Computed values

| Formula | Space group | System | Theory | Remark | Result |
|---|---|---|---|---|---|
| tetragonal FPrS(100) surface | P4/nmm | film thickness 3.9 Å | HSEsol | - | net magnetic moment μ 0.67 Bohr magnetons per atom |
| tetragonal AlAu2InPd2Ti2 | P-4m2 | neutral vacant Al site, 32-site supercell | HISS | doubtful: the average over energy may be far from the value at the Fermi level itself, and can even change the other way | DOS within ~0.4 eV of E_F 0.421 states/eV per atom |
| TaTi5C4Si2 | P-3m1 | neutral Si vacancy, 48-atom cell | DFT (r2SCAN) | - | DOS within ~0.4 eV of E_F 0.363 states/eV per atom |
| Sc2IrCu | P4/mmm | neutral Cu vacancy, 32-atom cell, from the pure elements | PET-OMat-S (machine-learned potential) | - | defect formation energy 0.73 eV |
| monoclinic Ga5GeIn2P2Sb6 | Cm | pair arrangement: intermediate | hybrid DFT (HSE06) | doubtful: it includes the strain energy of another functional's geometry | pair binding energy (negative = bound) -0.449 eV |
| α-Ga4GeO8 | C2/m | P substituting for O (next to 1 Ga and 2 Ge), 1 in 24 | N12 | - | M_tot per cell 1 μB; largest on-site spin moment 0.368 μB |
| Mn2Co3Ge | Cmmm | - | TASK | - | net magnetic moment μ 1.70 Bohr magnetons per atom |
| monoclinic O4TiV(010) surface | P21/m | film thickness 7.3 Å | DFT-PBEsol | - | largest on-site spin moment 0.932 μB |
| BaCa3Pd8 | P3m1 | - | DFT-PBEsol | - | DOS within ~0.4 eV of E_F 0.421 states/eV per atom |
| tetragonal CrIr2Rh | P4/mmm | neutral Ir on the Cr site, 32-atom supercell, referenced to the pure elements | DFT (r2SCAN) | - | defect formation energy 0.95 eV |
| Rh4Ni5 | I4/mmm | (100) surface, 3.9 Å film | DFT (r2SCAN) | - | electron work function 4.35 eV |
| orthorhombic CaCu4La2Si4 | Immm | neutral La on the Cu site (4-fold site), 33-site supercell | r2SCAN+SOC | - | DOS within ~0.4 eV of E_F 0.443 states/eV per atom |
| ZrNi4P2 | P42/mnm | neutral Ni vacancy, 28-atom cell | DFT-PBEsol | - | DOS within ~0.4 eV of E_F 0.709 states/eV per atom |
| MgTe | P42/mnm | - | PET-MAD-S 1.6+D3(BJ) (machine-learned potential) | doubtful: the cell is unstable against strain in DFT | elastic stiffness constant C44 9.64 GPa; Poisson's ratio (Voigt–Reuss–Hill average) 0.397 |
| Al7P5As2 | Cm | Cd substituting for Al (site 6 of 7), 1 in 21 | DFT (r2SCAN) | - | lattice parameter a 17.14 Å; cell length b 3.918 Å; unit-cell edge length c 9.624 Å; average bond length at the dopant site (4 nearest neighbors) 2.536 Å; change in average atomic volume 0.970 % |
| orthorhombic Pt5Ta(010) surface | Cmmm | film thickness 5.9 Å | r2SCAN+SOC | doubtful: it includes the strain energy of another functional's geometry | surface energy 1.73 J m⁻² |